Calculated properties

adsorbate-free GaN(101̄0), etch step *NH + HBr(g) → Br (on 1 Ga) + *NH-H (HBr splitting its H-Br bond; once the site has reacted with 1 HBr), 0.99 nm² cell
functional: r2SCAN+rVV10
change in surface-normal dipole per cell with products adsorbed vs. the pre-reaction surface (outward positive): -0.15 e Å

SiO2 on the polar faces of GaN, interstitial H (charge +1; 4.7 Å into the GaN from the interface at the Ga face (0001) of GaN; nearest its centre are H at 0.0 Å, N at 1.0 Å and Ga at 2.0 Å) in a stack
functional: PBEsol on HSE06 geometries
remark: atoms' shifts narrowly missed their lab check; one small model of the interface
initial-state N 1s binding energy shift due to the defect, for a single atom 2.8 Å from the defect centre: 0.52 eV
initial-state N 1s BE shift due to the defect for the atom with the lower of 2 distinct values 2.9 Å from its center: 0.32 eV
initial-state N 1s core-level shift (CLS) in binding energy due to the defect for a single atom at 2.9 Å from its centre (higher in value of 2 inequivalent sites there): 0.51 eV
initial-state N 1s binding energy shift due to the defect, for a single atom 3.0 Å from the defect centre: 0.32 eV
initial-state Ga 2p binding energy shift due to the defect, for a single atom 3.0 Å from the defect centre: 0.35 eV
initial-state Ga 2p binding energy shift due to the defect, for a single atom 3.1 Å from the defect centre: 0.35 eV